## wurtzite ZnO (space group P63mc, hexagonal), vacant Zn site, charge -1, spin 1/2, about Cs symmetry, nucleus: Zn with 4 O at 1.92 to 2.01 Å, 2.01 Å from the atom with the most spin
PBEsol on HSE06 geometries results
remark: the isotropic part lacks core polarization
a_iso(⁶⁷Zn): -12.3 MHz
Zn-67 anisotropic HFCC A_dip (A∥ = A_iso + 2A_dip): 2.49 MHz

## InGaZnO4 (space group P2/m), interstitial O, Ga and Zn ordered in rows, charge -1, spin 1/2, about Cs symmetry, nucleus: Zn with 5 O at 1.96 to 2.15 Å, 1.96 Å from the atom with the most spin, mean of 2 alike
r2SCAN on HSE06 geometries results
remark: this charge is never the stable one; the state is in doubt; the isotropic part lacks core polarization
a_iso(⁶⁷Zn): -20.3 MHz
Zn-67 anisotropic HFCC A_dip (A∥ = A_iso + 2A_dip): 0.66 MHz

## Si-I, substitutional Zn neighboring substitutional Ga, charge 0, spin 1/2, about Cs symmetry, nucleus: Zn with 3 Si at 2.32 to 2.40 Å, part of the defect, 2.39 Å from the atom with the most spin
r2SCAN on HSE06 geometries results
remark: probably depends on the cell's size; the isotropic part lacks core polarization
a_iso(⁶⁷Zn): -11.7 MHz
Zn-67 anisotropic HFCC A_dip (A∥ = A_iso + 2A_dip): 7.19 MHz

## c-In2O3, Zn incorporated on the In sublattice, charge 0, spin 1/2, on the In site with 6 O at a mean 2.19 Å, about C2 symmetry, nucleus: Zn with 6 O at 2.10 to 2.20 Å, part of the defect, 2.1 Å from the atom with the most spin
r2SCAN on HSE06 geometries results
remark: a lower, rearranged state exists; the isotropic part lacks core polarization
a_iso(⁶⁷Zn): -43.4 MHz
Zn-67 anisotropic HFCC A_dip (A∥ = A_iso + 2A_dip): -5.66 MHz

## beta-Si3N4 (space group P63/m, hexagonal), Zn incorporated on the Si sublattice, charge -1, spin 1/2, about Cs symmetry, nucleus: Zn with 4 N at 1.91 to 1.99 Å, part of the defect, 1.99 Å from the atom with the most spin
DD-PBE0 on HSE06 geometries results
remark: the isotropic part lacks core polarization
a_iso(⁶⁷Zn): -12.7 MHz
Zn-67 anisotropic HFCC A_dip (A∥ = A_iso + 2A_dip): -1.84 MHz

## beta-Ga2O3 (space group C2/m, monoclinic), Zn incorporated on the Ga sublattice, charge +1, spin 1, on the Ga site with 4 O at a mean 1.84 Å, about Cs symmetry, nucleus: Zn with 4 O at 1.85 to 2.01 Å, part of the defect, 2.01 Å from the atom with the most spin
r2SCAN on HSE06 geometries results
remark: the isotropic part lacks core polarization
a_iso(⁶⁷Zn): -12.9 MHz
Zn-67 anisotropic HFCC A_dip (A∥ = A_iso + 2A_dip): 1.24 MHz

## Si2N2O (space group Cmc21, orthorhombic), Zn incorporated on the Si sublattice, charge 0, spin 1, about C1 symmetry, nucleus: Zn with 1 O at 1.82 Å and 3 N at 1.92 to 1.99 Å, part of the defect, 1.95 Å from the atom with the most spin
r2SCAN on HSE06 geometries results
remark: the isotropic part lacks core polarization
a_iso(⁶⁷Zn): -21.3 MHz
Zn-67 anisotropic HFCC A_dip (A∥ = A_iso + 2A_dip): 2.21 MHz